First-principles data

1. Mn<sub>4</sub>Ir<sub>7</sub>Ge<sub>6</sub> [Im-3m, no. 229]: r2SCAN meta-GGA (remark: the magnetic order is undecided) net spin moment 1.09 μB per atom
2. AgSbS [Pnma, no. 62]: HSE06 hybrid DFT computed electronic band gap 0.76 eV